At the PBE+D3(BJ) level, the neutral point defect V_Ta in TaWSSe3 (space group P3m1) (24-atom supercell, referenced to the pure elements) shows an energy of formation of 4.51 eV.

According to GGA-PBEsol, the neutral point defect V_C (site 2 of 3) in ordered Hf0.8Zr0.2C (space group R-3m) (30-atom supercell, referenced to the pure elements) has an energy of formation of 1.03 eV.

According to GGA-PBEsol, a neutral In vacancy (next to 1 N) in In4NPAs2 (space group R3m) (32-atom cell, from the pure elements) has an energy of formation of 3.98 eV.

At the GGA-PBEsol level, the neutral point defect V_Zn in ordered Cd0.5Zn0.5O (space group Pmn21) (32-atom supercell, referenced to the pure elements) shows an energy of formation of 5.66 eV.

According to RPBE, the neutral point defect H_i in AgAl (space group Pmmn) (biaxially strained by -1.2% in the (010) plane, supercell of 32 atoms, silver-rich) (remark: doubtful: it includes the strain energy of another functional's geometry) has an energy of formation of 1.04 eV.

According to r²SCAN, the neutral point defect V_Ga in AuCu3-type LuGa3 (32-site supercell, μ_Lu at the Lu-rich limit) has an energy of formation of 0.27 eV.

At the PBE+D3(BJ) level, a neutral Se vacancy (site 3 of 4) in Zn6SSe4Te (space group P3m1) (36-atom cell, from the pure elements) (remark: doubtful: it includes the strain energy of another functional's geometry) shows an energy of formation of 3.31 eV.

At the GGA-PBEsol level, a neutral W vacancy in TaWN2 (space group Imm2) (32-atom cell, from the pure elements) shows an energy of formation of -1.67 eV.

According to BLYP, the neutral point defect V_Ba (14-fold site) in Ba3Sr3GaBiO2 (space group P-4m2) (30-atom supercell, referenced to the pure elements) (remark: doubtful: it includes the strain energy of another functional's geometry) has an energy of formation of 0.13 eV.

According to MACE-MPA-0 (machine-learned potential), the neutral point defect As_P in ordered Ta0.5Nb0.5As0.5P0.5 (space group Imm2) (36-atom supercell, referenced to the pure elements) has an energy of formation of 0.74 eV.

At the GGA-PBEsol level, a neutral In-on-Sc antisite (site 3 of 3) in Sc2InN3 (space group P-3m1) (48-atom cell, from the pure elements) shows an energy of formation of 4.55 eV.

At the revPBE level, the neutral point defect V_Bi in C15 KBi2 (24-site supercell, μ_Bi at the Bi-rich limit) (remark: doubtful: the k-mesh, or the interpolation on it, may be too coarse) shows an energy of formation of 0.87 eV.

According to GGA-PBEsol, a neutral Co-on-Ti antisite in TiCoSb (space group R3m) (under -2% of biaxial strain in the (111) plane (on the ordered crystal's own axes), 24-atom cell, from the pure elements) has an energy of formation of 3.20 eV.

According to PET-OMat-S (machine-learned potential), the neutral point defect Co_Fe (next to 4 B, 4 Co and 7 Fe) in Fe3CoB2 (space group Fmm2) (36-atom supercell, referenced to the pure elements) has an energy of formation of 0.06 eV.

According to vdW-DF-cx, the neutral point defect Ge_Bi (site 2 of 2) in GeBi4Te7 (space group P-3m1) (36-atom supercell, referenced to the pure elements) (remark: doubtful: it includes the strain energy of another functional's geometry) has an energy of formation of 0.71 eV.

According to PET-OMat-S (machine-learned potential), the neutral point defect S_i in NbMo3S8 (space group P-6m2) (36-atom supercell, referenced to the pure elements) (remark: doubtful: it includes the strain energy of another functional's geometry) has an energy of formation of 2.69 eV.

According to GGA-PBEsol, the neutral point defect V_O in EuO (europous oxide) (space group Fm-3m) (32-site supercell, μ_O at the O-rich limit) has an energy of formation of 6.48 eV.

At the MACE-MPA-0 (machine-learned potential) level, the neutral point defect V_S (next to 3 Ta) in WTaS4 (space group P-6m2) (24-atom supercell, referenced to the pure elements) (remark: doubtful: it includes the strain energy of another functional's geometry) shows an energy of formation of 2.25 eV.

At the PW91 level, the neutral point defect V_S (site 2 of 3) in a sheet of ZrSSe (24-atom supercell, referenced to the pure elements) (remark: doubtful: it includes the strain energy of another functional's geometry) shows an energy of formation of 3.03 eV.

According to rev-vdW-DF2, the neutral point defect V_Ge (site 2 of 2) in SnGe2S3 (space group P3m1) (24-atom supercell, referenced to the pure elements) (remark: doubtful: it includes the strain energy of another functional's geometry) has an energy of formation of 0.49 eV.

At the r²SCAN level, the neutral point defect Sn_i in Sn4As3 (space group R-3m) (28-site supercell, μ_Sn at the Sn-rich limit) (remark: doubtful) shows an energy of formation of 2.19 eV.

At the GGA-PBE level, the neutral point defect V_O (4-fold site) in InAlO3 (space group P63/mmc) (30-atom supercell, referenced to the pure elements) shows an energy of formation of 4.46 eV.

According to GGA-PBE, the neutral point defect V_N in ordered W0.5Mo0.5N (space group P63/mmc) (32-atom supercell, referenced to the pure elements) (remark: doubtful: it includes the strain energy of another functional's geometry) has an energy of formation of 1.73 eV.

According to PET-MAD-S 1.6 (machine-learned potential), the neutral point defect V_Si in ThSiS (space group I4/mmm) (30-atom supercell, referenced to the pure elements) has an energy of formation of 1.81 eV.